Simulation summary

Within r2SCAN+SOC, chalcopyrite ZnSiAs₂ is found to have a calculated energy band gap of 1.37 eV. When ZnSiAs2 (I-42d) is measured, the band gap is 1.74 eV.

Within HSE06, Hf₂WNi (P4/mmm) is found to have a calculated energy band gap of 0.00 eV.

Within HSE06, Cu₂HgSiS₄ (Pc) (shear strain of +1.5% between the [001] and [010] directions) is found to have a calculated energy band gap of 1.96 eV.

InGa₃Al₂P₆ (Pmm2) was studied in TASK, where its calculated energy band gap equals 2.21 eV.

V₂W (P3̄m1) was studied in TM, where its calculated energy band gap equals 0.00 eV.

MgCuZn₂Se₄ (I4̄2m) was studied in BEEF-vdW, where its calculated energy band gap equals 0.00 eV.

BaMg₂O₃ (Immm) (P = 8 GPa) was studied in GW (G0W0@r2SCAN), where its calculated energy band gap equals 5.11 eV.

Within r2SCAN, ScGaF₆ (R3̄) is found to have a calculated energy band gap of 7.42 eV.

Within GW (G0W0@r2SCAN), CdGa₂Se₄ (P4̄2m) (fixed ZnGa₂Se₄ cell) is found to have a calculated energy band gap of 2.49 eV. As measured, unstrained CdGa2Se4 (I-4) has a band gap of 2.43 eV (single crystal, photoelectric measurements).

Within HSE12+SOC, VNb3C2N2 (P3m1) is found to have a calculated energy band gap of 0.00 eV.

CaPbF₆ (Fm3̄m) (P = 6 GPa) was studied in HISS (remark: doubtful: the k-points may have missed a band edge, or a crossing of bands), where its calculated energy band gap equals 7.56 eV.

Within optPBE-vdW, YRu₂Zn₂C (P4/mmm) is found to have a calculated energy band gap of 0.00 eV.

Within sX-LDA, CdCu (P6̄m2) is found to have a calculated energy band gap of 0.00 eV.

Within LDA, CaCu₄Cd (F4̄3m) (fixed CaCu₄In cell) is found to have a calculated energy band gap of 0.00 eV.

Within GW (G0W0@HSE06), InGaSTe₂ (Cc) ((001) in-plane biaxial strain of -1.5%) is found to have a calculated energy band gap of 2.46 eV.

Fe₅Rh (C2/m) was studied in optB86b-vdW, where its calculated energy band gap equals 0.00 eV.